DFT results

[r²SCAN+rVV10] a free-standing (110) film of 8 cation layers cut from cubic (Fm-3m) HfO2, with 3 H2O taken up on each face per 36 Å² cell (remark: not checked against measurements; the film left that phase as it relaxed, and what it became depends on the search; some molecules are loosely bound and turn easily; sensitive to the arrangement of H): effective coordination number in cation layer 7 (counted from the face with the higher vacuum level) = 6.6, effective coordination number in cation layer 8 (counted from the face with the higher vacuum level) = 6.7
[r²SCAN+rVV10] freestanding ZrO2 membrane with (110) faces and 8 cation layers, derived from the polar oIII polymorph (Pca2_1), polar axis ∥ c, surface O-to-F exchange (2 F per O) at a coverage of 3 exchanged O per 37 Å² on each face (remark: not checked against measurements; it may have no barrier to the lower form; only metastable): effective coordination number in cation layer 7 (counted from the face with the higher vacuum level) = 6.5, effective coordination number in cation layer 8 (counted from the face with the higher vacuum level) = 6.1
[r²SCAN+rVV10] free-standing (110) slab of monoclinic (P21/c) Hf0.5Zr0.5O2 with 12 cation layers, Hf and Zr alternating from plane to plane, clean and uncapped (remark: not checked against measurements): effective coordination number in cation layer 7 (counted from the face with the higher vacuum level) = 6.7, effective coordination number in cation layer 8 (counted from the face with the higher vacuum level) = 6.7, effective coordination number in cation layer 9 (counted from the face with the higher vacuum level) = 6.7, effective coordination number in cation layer 10 (counted from the face with the higher vacuum level) = 6.7, effective coordination number in cation layer 11 (counted from the face with the higher vacuum level) = 6.5, effective coordination number in cation layer 12 (counted from the face with the higher vacuum level) = 5.3
[r²SCAN+rVV10] 12-cation-layer unsupported (100) slab of anatase TiO2 (space group I41/amd), nothing adsorbed on either face (remark: not checked against measurements): effective coordination number in cation layer 7 (counted from the face with the higher vacuum level) = 6.0, effective coordination number in cation layer 8 (counted from the face with the higher vacuum level) = 5.9, effective coordination number in cation layer 9 (counted from the face with the higher vacuum level) = 6.0, effective coordination number in cation layer 10 (counted from the face with the higher vacuum level) = 5.9, effective coordination number in cation layer 11 (counted from the face with the higher vacuum level) = 5.7, effective coordination number in cation layer 12 (counted from the face with the higher vacuum level) = 4.5
[r²SCAN+rVV10] a free-standing (11-20) film of 14 cation layers cut from wurtzite (P63mc) ZnO, bare (remark: not checked against measurements): effective coordination number in cation layer 7 (counted from the surface, mean of both faces) = 4.0